Computed values

HSE06 on r²SCAN geometries run on Si-doped cubic BN (F-43m) with 1.56% of the N sites substituted (1.3×10²¹ cm⁻³), ordered neutral dopants, r2SCAN lattice parameters of the pristine host, site symmetry 3m, spin-orbit coupling neglected (remark: not checked against measurements; another form is close in energy, and other methods may prefer it) finished: share of the conduction band edge on Si = 2.1 %, spin splitting of the conduction band edge (minority minus majority) = 0.018 eV